First-principles data

Formula; Space group; System; Functional; Average outward displacement of the defect's nearest neighbors [Å]; Maximum host-atom displacement [Å]
Al2PAs; R3m; neutral As vacancy, under +1.2% of biaxial strain in the (0001) plane ({111} on the underlying cubic axes), 28-atom cell; DFT-PBEsol; -0.255; 0.332
Mg₃ZnS₃O; #38; neutral antisite Mg on the Zn sublattice (Mg_Zn), 32-atom cell; DFT (r2SCAN); 0.059; 0.062
CuInTe2; I-42d; neutral Cu vacancy, 32-atom cell; DFT (LDA); -0.143; 0.143
ordered In₀.₅Ga₀.₅N; #156; neutral N-site vacancy (V_N) (site 3 of 6), 36-atom cell; DFT-PBEsol; 0.014; 0.147
SrCaGe; #62; neutral Ge-site vacancy (V_Ge), 24-atom cell; DFT-PBE; 0.048; 0.150
greenockite (cadmium sulphide); -; neutral S-site vacancy (V_S), 36-atom cell; DFT-PBEsol; -0.398; 0.671
PdSeS; #14; neutral Se-site vacancy (V_Se), 24-atom cell; rev-vdW-DF2; -0.234; 0.629
PbSi₅C₆; #6; neutral C-site vacancy (V_C) (site 1 of 6), 24-atom cell; DFT (r2SCAN); 0.193; 0.563
Ni₂SbTe₂; #194; neutral Te-site vacancy (V_Te), 30-atom cell; rev-vdW-DF2; 0.085; 0.085
Rb₄FeSbCl₁₂; #123; neutral Cl-site vacancy (V_Cl) (site 2 of 4), 36-atom cell; DFT-PBE; -0.141; 0.637
Ti₄CN₃; #166; neutral Ti-site vacancy (V_Ti) (next to 3 C and 3 N), 32-atom cell; DFT-PBE; 0.066; 0.091
SnPtS₂Se₂; #164; neutral S-site vacancy (V_S), 24-atom cell; PBE+D3(BJ); -0.087; 1.117